C_3≡C• centre near the SiO₂/diamond(111) interface, 0.7 Å into the diamond from interface 1, total charge 0, reaction: C• + H2O → C-OH + H by r2SCAN+rVV10 (remark: one path at one site in one model; an end point may not be fully relaxed; not checked against measurements) → initial-state energy relative to the isolated neutral dangling bond and gas-phase H₂O -0.52 eV, transition-state energy relative to the isolated neutral dangling bond and gas-phase H₂O 2.65 eV, ΔEFS vs. DB⁰ + H₂O(g) 2.00 eV
Ge dangling bond (O_3≡Ge•) near the nitrided GeO₂/Ge(001) interface, 5.1 Å into the amorphous GeO2 from interface 1, total charge 0, reaction: Ge• + H2O → Ge-OH + H by r2SCAN meta-GGA (remark: one path at one site in one model; the released atom ends up bonded, not free; not checked against measurements) → initial-state energy relative to the isolated neutral dangling bond and gas-phase H₂O -0.38 eV, transition-state energy relative to the isolated neutral dangling bond and gas-phase H₂O 1.23 eV, ΔEFS vs. DB⁰ + H₂O(g) -0.27 eV